First-principles data

crystal	symmetry	system	functional	remark	result
SnPtLi	F-43m, no. 216	-	DFT (r2SCAN)	-	elastic stiffness constant C44 16.89 GPa; Poisson's ratio (Hill) 0.412; longitudinal sound speed in the polycrystalline material 3.481 km/s; transverse elastic wave velocity in the polycrystal 1.345 km/s; θD^el 168.8 K
Sr4Te3	R-3m, no. 166	-	GAM	-	elastic stiffness constant C44 13.93 GPa; Poisson's ratio (Hill) 0.253; longitudinal sound speed in the polycrystalline material 3.258 km/s; transverse elastic wave velocity in the polycrystal 1.874 km/s; θD^el 176.4 K
VCoTi2Si2	R3m, no. 160	-	SevenNet-0 (machine-learned potential)	-	elastic stiffness constant C44 47.00 GPa; Poisson's ratio (Hill) 0.364; longitudinal sound speed in the polycrystalline material 6.459 km/s; transverse elastic wave velocity in the polycrystal 2.991 km/s; θD^el 414.2 K
SnLa3C2	I4/mmm, no. 139	-	MACE-MPA-0 (machine-learned potential)	-	elastic stiffness constant C44 19.13 GPa; Poisson's ratio (Hill) 0.324; longitudinal sound speed in the polycrystalline material 3.807 km/s; transverse elastic wave velocity in the polycrystal 1.944 km/s; θD^el 226.6 K
PdTiGe	P-6m2, no. 187	-	PET-OMat-S (machine-learned potential)	-	elastic stiffness constant C44 50.26 GPa; Poisson's ratio (Hill) 0.317; longitudinal sound speed in the polycrystalline material 5.194 km/s; transverse elastic wave velocity in the polycrystal 2.687 km/s; θD^el 358.2 K
FePtNi2	P4/mmm	-	PET-OMat-S (machine-learned potential)	-	elastic stiffness constant C44 129.1 GPa; Poisson's ratio (Hill) 0.257; longitudinal sound speed in the polycrystalline material 4.847 km/s; transverse elastic wave velocity in the polycrystal 2.774 km/s; θD^el 396.3 K
ordered Mo0.5W0.5Ir2Si	P4/mmm, no. 123	-	PET-OMat-S (machine-learned potential)	-	elastic stiffness constant C44 158.3 GPa; Poisson's ratio (Hill) 0.282; longitudinal sound speed in the polycrystalline material 5.401 km/s; transverse elastic wave velocity in the polycrystal 2.978 km/s; θD^el 408.9 K
La2YbO4I	P4/mmm, no. 123	-	DFT (r2SCAN)	-	elastic stiffness constant C44 14.35 GPa; Poisson's ratio (Hill) 0.286; longitudinal sound speed in the polycrystalline material 3.716 km/s; transverse elastic wave velocity in the polycrystal 2.036 km/s; θD^el 249.5 K
RhHfLiGe	F-43m, no. 216	-	DFT (r2SCAN)	-	elastic stiffness constant C44 103.6 GPa; Poisson's ratio (Hill) 0.301; longitudinal sound speed in the polycrystalline material 4.944 km/s; transverse elastic wave velocity in the polycrystal 2.635 km/s; θD^el 356.1 K
Mg2Zr4CN	P-3m1	-	PET-OMAD-S (machine-learned potential)	-	elastic stiffness constant C44 35.10 GPa; Poisson's ratio (Hill) 0.259; longitudinal sound speed in the polycrystalline material 5.383 km/s; transverse elastic wave velocity in the polycrystal 3.071 km/s; θD^el 388.0 K
Ba2ZrTiN4	P4mm	-	PET-MAD-S 1.6 (machine-learned potential)	-	elastic stiffness constant C44 48.80 GPa; Poisson's ratio (Hill) 0.294; longitudinal sound speed in the polycrystalline material 5.477 km/s; transverse elastic wave velocity in the polycrystal 2.960 km/s; θD^el 381.6 K
Au2CoIrSc4	R-3m, no. 166	-	MACE-MPA-0 (machine-learned potential)	-	elastic stiffness constant C44 32.25 GPa; Poisson's ratio (Hill) 0.357; longitudinal sound speed in the polycrystalline material 4.064 km/s; transverse elastic wave velocity in the polycrystal 1.914 km/s; θD^el 245.7 K
CrHfZrC	P-6m2, no. 187	-	SevenNet-l3i5 (machine-learned potential)	-	elastic stiffness constant C44 31.40 GPa; Poisson's ratio (Hill) 0.375; longitudinal sound speed in the polycrystalline material 4.583 km/s; transverse elastic wave velocity in the polycrystal 2.051 km/s; θD^el 275.8 K
ordered SnS0.25Te0.75	R3m, no. 160	cell parameters taken from Ge4STe3	MACE-MPA-0 (machine-learned potential)	-	elastic stiffness constant C44 47.50 GPa; Poisson's ratio (Hill) 0.405; longitudinal sound speed in the polycrystalline material 3.780 km/s; transverse elastic wave velocity in the polycrystal 1.511 km/s; θD^el 170.5 K
alpha-Ta2C	P-3m1, no. 164	-	SevenNet-l3i5 (machine-learned potential)	-	elastic stiffness constant C44 91.04 GPa; Poisson's ratio (Hill) 0.335; longitudinal sound speed in the polycrystalline material 5.108 km/s; transverse elastic wave velocity in the polycrystal 2.546 km/s; θD^el 352.6 K
GaAu3Sr	P4/nmm, no. 129	-	SevenNet-0 (machine-learned potential)	-	elastic stiffness constant C44 18.13 GPa; Poisson's ratio (Hill) 0.404; longitudinal sound speed in the polycrystalline material 2.587 km/s; transverse elastic wave velocity in the polycrystal 1.037 km/s; θD^el 122.9 K
Al5Ni4Co	P3m1, no. 156	-	EAM (force field)	doubtful: it relaxed to a cell whose proportions differ from the given one's by over 8%	elastic stiffness constant C44 30.50 GPa; Poisson's ratio (Hill) 0.301; longitudinal sound speed in the polycrystalline material 4.609 km/s; transverse elastic wave velocity in the polycrystal 2.459 km/s; θD^el 342.0 K
Sn2Ir3Sc2	R3m, no. 160	-	MACE-MPA-0 (machine-learned potential)	-	elastic stiffness constant C44 59.41 GPa; Poisson's ratio (Hill) 0.313; longitudinal sound speed in the polycrystalline material 4.431 km/s; transverse elastic wave velocity in the polycrystal 2.311 km/s; θD^el 290.6 K
CdGdAsO	P4/nmm, no. 129	-	MACE-MPA-0 (machine-learned potential)	-	elastic stiffness constant C44 11.28 GPa; Poisson's ratio (Hill) 0.367; longitudinal sound speed in the polycrystalline material 3.756 km/s; transverse elastic wave velocity in the polycrystal 1.723 km/s; θD^el 215.3 K
TaAsTe	P4/nmm, no. 129	-	MACE-MPA-0 (machine-learned potential)	-	elastic stiffness constant C44 3.15 GPa; Poisson's ratio (Hill) 0.324
MgHg2SeTe2	P3m1, no. 156	-	DFT-PBEsol	-	elastic stiffness constant C44 11.34 GPa; Poisson's ratio (Hill) 0.358; longitudinal sound speed in the polycrystalline material 2.999 km/s; transverse elastic wave velocity in the polycrystal 1.412 km/s; θD^el 149.1 K
ordered Mg0.2Hg0.4Zn0.4Se	R3m, no. 160	cell parameters taken from CdHg2Zn2Se5	DFT-PBEsol	-	elastic stiffness constant C44 15.18 GPa; Poisson's ratio (Hill) 0.343; longitudinal sound speed in the polycrystalline material 3.492 km/s; transverse elastic wave velocity in the polycrystal 1.709 km/s; θD^el 192.8 K
CrPt4	I4/m	-	MACE-MPA-0 (machine-learned potential)	not the ground state	elastic stiffness constant C44 108.5 GPa; Poisson's ratio (Hill) 0.336; longitudinal sound speed in the polycrystalline material 4.315 km/s; transverse elastic wave velocity in the polycrystal 2.145 km/s; θD^el 289.6 K
In2Al5P7	R3m	-	PET-OMAD-S (machine-learned potential)	-	elastic stiffness constant C44 32.19 GPa; Poisson's ratio (Hill) 0.293; Vickers hardness HV from an empirical formula 5.593 GPa; longitudinal sound speed in the polycrystalline material 6.320 km/s; transverse elastic wave velocity in the polycrystal 3.421 km/s; θD^el 406.9 K
BaSiF6	R-3, no. 148	-	PET-MAD-S 1.6 (machine-learned potential)	-	elastic stiffness constant C44 16.19 GPa; Poisson's ratio (Hill) 0.249; longitudinal sound speed in the polycrystalline material 3.420 km/s; transverse elastic wave velocity in the polycrystal 1.977 km/s; θD^el 274.2 K
CrNaTe2	P-3m1, no. 164	-	DFT-PBEsol	-	elastic stiffness constant C44 20.52 GPa; maximum atom-resolved spin moment 3.026 Bohr magnetons; Poisson's ratio (Hill) 0.260; longitudinal sound speed in the polycrystalline material 3.609 km/s; transverse elastic wave velocity in the polycrystal 2.056 km/s; θD^el 231.5 K
BeCd6S7	R3m	-	PET-OMat-S (machine-learned potential)	-	elastic stiffness constant C44 16.45 GPa; Poisson's ratio (Hill) 0.398; longitudinal sound speed in the polycrystalline material 4.032 km/s; transverse elastic wave velocity in the polycrystal 1.658 km/s; θD^el 192.4 K
IrTa2	I4/mmm, no. 139	-	PET-OMat-S (machine-learned potential)	-	elastic stiffness constant C44 47.43 GPa; Poisson's ratio (Hill) 0.425; longitudinal sound speed in the polycrystalline material 3.830 km/s; transverse elastic wave velocity in the polycrystal 1.382 km/s; θD^el 181.6 K
In6GaAs7	R3	-	SevenNet-l3i5+D3(BJ) (machine-learned potential)	-	elastic stiffness constant C44 20.16 GPa; Poisson's ratio (Hill) 0.323; Vickers hardness HV from an empirical formula 3.383 GPa; longitudinal sound speed in the polycrystalline material 3.952 km/s; transverse elastic wave velocity in the polycrystal 2.021 km/s; θD^el 222.7 K
CdLiBN2	I-4m2, no. 119	cell parameters taken from LiMgBN2	hybrid DFT (HSE06)	-	elastic stiffness constant C44 -20.81 GPa
Sn2Ti3Zr3Ge	P-62m, no. 189	-	PET-OMat-S (machine-learned potential)	-	elastic stiffness constant C44 80.23 GPa; Poisson's ratio (Hill) 0.273; longitudinal sound speed in the polycrystalline material 5.364 km/s; transverse elastic wave velocity in the polycrystal 2.998 km/s; θD^el 365.1 K
Sr2CoGe	R3m	-	DFT-PBEsol	doubtful: differences from other cells or methods may come from unequal k-meshes, smearings or other settings	elastic stiffness constant C44 3.60 GPa